Computed values

We ran PBEsol on Co3Al2Si (P4/mmm) and found that its ΔEf is -0.6 eV atom⁻¹. When rhombohedral magnesium orthovanadate (Mg3V2O8) (R-3m) is calculated with PBEsol, the V/N is 11 A^3/atom.